Calculated properties

crystal	space group	system	method	result
RuRh2Pt	I-4m2	+0.5% uniaxial strain along [001]	HSE06	atomic volume 13.8 A^3/atom
KHTe	P2₁/m, no. 11	-	vdW-DF3-opt2	theoretical minimum direct band gap 2.371 eV
TiRuAu2	P4/mmm	-	r²SCAN	mean density of states in a window of roughly ±0.2 eV centred on E_F 0.371 states/eV per atom; Fermi velocity averaged over the Fermi surface 2.513 10⁵ m/s; direction-averaged Drude plasma frequency 2.320 eV; in-plane Drude plasma frequency 2.085 eV; Drude plasma energy ħω_p along the c axis 2.730 eV; ⟨ρλ⟩ (orientational average) 43.84 10⁻¹⁶ Ω m²
Nb₂MoAl	P4₂/mmc, no. 131	-	SCAN+rVV10	mean density of states in a window of roughly ±0.2 eV centred on E_F 1.068 states/eV per atom